First-principles data

[r²SCAN+rVV10] substrate-free (0001) slab of 4 cation planes cut from hexagonal La2O3 (space group P-3m1), indexed on a 3.9 × 3.9 × 6.1 Å cell, at -2% biaxial strain, bare (remark: this method missed its lab check): (d_1,2 − d_bulk)/d_bulk for cation planes numbered from the surface (mean over both sides of the slab) = 0.1 %, (d_2,3 − d_bulk)/d_bulk for cation planes numbered from the surface (mean over both sides of the slab) = 0.0 %
[r²SCAN+rVV10] substrate-free ZrO2 film 6 cation layers thick, cut parallel to the (001) plane of the antipolar Pbca crystal, indexed on a 10.1 × 5.3 × 5.1 Å cell, with 2 HF taken up on each face per 53 Å² cell (remark: not checked against measurements): (d_1,2 − d_bulk)/d_bulk for cation planes numbered from the surface (mean over both sides of the slab) = -2.5 %, (d_2,3 − d_bulk)/d_bulk for cation planes numbered from the surface (mean over both sides of the slab) = -0.2 %, (d_3,4 − d_bulk)/d_bulk for cation planes numbered from the surface (mean over both sides of the slab) = -0.3 %
[r²SCAN+rVV10] 8-cation-layer α-Al2O3(01-12) slab (corundum, R-3c) in vacuum, indexed on a 4.8 × 4.8 × 13.0 Å cell, with 1 × (3 O replaced by 2 N) on each face per 24 Å² cell (remark: not checked against measurements): (d_1,2 − d_bulk)/d_bulk for cation planes numbered from the surface (mean over both sides of the slab) = -5.1 %, (d_2,3 − d_bulk)/d_bulk for cation planes numbered from the surface (mean over both sides of the slab) = -3.3 %, (d_3,4 − d_bulk)/d_bulk for cation planes numbered from the surface (mean over both sides of the slab) = 2.7 %, (d_4,5 − d_bulk)/d_bulk for cation planes numbered from the surface (mean over both sides of the slab) = -0.6 %
[r²SCAN+rVV10] a free-standing (-111) film of 6 cation layers cut from monoclinic (P21/c) HfO2, with 2 H2O taken up on each face per 44 Å² cell (remark: not checked against measurements): (d_1,2 − d_bulk)/d_bulk for cation planes numbered from the surface (mean over both sides of the slab) = 0.1 %, (d_2,3 − d_bulk)/d_bulk for cation planes numbered from the surface (mean over both sides of the slab) = 0.2 %, (d_3,4 − d_bulk)/d_bulk for cation planes numbered from the surface (mean over both sides of the slab) = 0.1 %
[r²SCAN+rVV10] Pca2_1 Hf0.5Zr0.5O2 (001) slab in vacuum (6 cation layers), polar axis c, Hf and Zr in alternate planes, with 2 H2O taken up on each face per 26 Å² cell, faces named by its polarization as cut (remark: not checked against measurements; the film left that phase as it relaxed, and what it became depends on the search): bulk-referenced out-of-plane strain between cation planes 1 and 2 (labeled from the face with positive bound polarization charge) = 9.4 %, bulk-referenced out-of-plane strain between cation planes 2 and 3 (labeled from the face with positive bound polarization charge) = -7.2 %, bulk-referenced out-of-plane strain between cation planes 3 and 4 (labeled from the face with positive bound polarization charge) = 11.1 %, bulk-referenced out-of-plane strain between cation planes 4 and 5 (labeled from the face with positive bound polarization charge) = -7.5 %, bulk-referenced out-of-plane strain between cation planes 5 and 6 (labeled from the face with positive bound polarization charge) = 9.9 %
[r²SCAN+rVV10] isolated slab of 8 cation layers cleaved from bulk Fm-3m fluorite CeO2 parallel to (110), with 1 × (3 O replaced by 2 N) on each face per 42 Å² cell (remark: not checked against measurements): (d_1,2 − d_bulk)/d_bulk for cation planes numbered from the surface (mean over both sides of the slab) = -7.1 %, (d_2,3 − d_bulk)/d_bulk for cation planes numbered from the surface (mean over both sides of the slab) = -0.6 %, (d_3,4 − d_bulk)/d_bulk for cation planes numbered from the surface (mean over both sides of the slab) = 0.5 %, (d_4,5 − d_bulk)/d_bulk for cation planes numbered from the surface (mean over both sides of the slab) = -0.4 %